DFT results

hexagonal Ti$_{3}$Al$_{3}$C$_{5}$ in P6$_{3}$/mmc, ε$_{biax}$ = +1% in the (0001) plane
functional: r2SCAN
out-of-plane strain normal to (0001): -0.492 %

orthorhombic CaMgAsI in Pmm2
functional: PBE
CBM effective mass: 0.21 m₀